Ni2In2Ge in P-3m1 by DFT-r2SCAN => density 8.58 g/cm³, energy above competing phases 59 meV/atom, cohesive energy 3.75 eV/atom, states at Fermi level 0.33 per eV per atom